DFT results

## Ba3SrCa2W2O12 (P1)
r²SCAN results
mean Ba Bader volume: 22.7 Å³
mean Sr Bader volume: 17.5 Å³
mean Ca Bader volume: 10.9 Å³
mean W Bader volume: 8.5 Å³
mean O Bader volume: 14.0 Å³

## Ca3EuBr8 (R-3m)
r2SCAN+rVV10 results
n-type DOS effective mass: 1.4 mₑ
effective density of states in the conduction band at room temperature: 4.2e+19 cm⁻³
spacing of the two lowest conduction bands in the spin channel of the CBM: 0.53 eV
energy offset to the CBM of the other spin channel: 0.53 eV
hole effective mass mp*: 15 mₑ
m*_DOS,h: 7.1 mₑ

## IrSe2F (P3m1)
r2SCAN+rVV10 results
formation energy relative to the convex hull: 139 meV atom⁻¹
cohesive energy: 4.18 eV atom⁻¹
crystal density: 7.68 g/cm3
formation enthalpy with spin-orbit coupling: -0.701 eV atom⁻¹

## Ca2NiN2 (C2/m)
r²SCAN results
modulus of rigidity (G): 38.8 GPa
elastic modulus: 100 GPa
transverse contraction ratio: 0.30
crystal density: 3.68 g/cm3
inverse volume compressibility: 78.0 GPa
universal elastic anisotropy index: 2.1

## LiSc2TaN4 (Fmm2)
r²SCAN results
cohesive energy with SOC: 6.25 eV atom⁻¹

## In5P3Te3 (Pmm2)
r2SCAN+rVV10 results
number of electrons in occupied 5s states per In atom: 1.1
barycentre of the filled part of the In 5s band referenced to the Fermi energy: -7.01 eV
number of electrons in occupied 5p states per In atom: 1.7
number of electrons in occupied 3p states per P atom: 3.8
barycentre of the filled part of the P 3p band referenced to the Fermi energy: -3.82 eV
number of electrons in occupied 5s states per Te atom: 1.7

## HfTi2SnC (P4/mmm)
r²SCAN results
Re(ε) at 633 nm: 9.7
ε″(633 nm): 17

## thallium fluoride (P4/nmm)
r2SCAN+rVV10 results
effective hole mass parallel to the ab plane: 2.4 mₑ
mh* along c: 1.6 mₑ

## RuAl14 (P42/mnm)
r²SCAN results
Re(ε) at 633 nm: -38
ε″(633 nm): 39

## TiCoIrPt (Pmmm)
r²SCAN results
magnitude of the Co spin magnetic moment with spin-orbit coupling: 1.72 Bohr magnetons

## Pd4Ag (Immm)
r²SCAN results
number of electrons in occupied 4d states per Pd atom: 9.3
barycentre of the filled part of the Pd 4d band referenced to the Fermi energy: -2.33 eV
number of electrons in occupied 4d states per Ag atom: 9.8
barycentre of the filled part of the Ag 4d band referenced to the Fermi energy: -4.21 eV

## Sn3Se2S (Immm)
r2SCAN+rVV10 results
C44: 17.2 GPa
C55: 67.2 GPa
C66: 19.2 GPa